First-principles data

LAK on r2SCAN geometries predicts that a Ga atom (bonded to 4 O; 3.94 Å from the defect) at interstitial H (charge -1; as H on metal; nearest metals Ga at 1.8 Å, In at 2.0 Å, Ga at 2.9 Å, In at 2.9 Å and In at 3.0 Å) in amorphous InGaZnO4 (remark: such values missed their lab check; a learned potential made the glass; usually not the lowest form at this charge) has a quadrupole coupling C_Q of ⁷¹Ga of -27.5 MHz.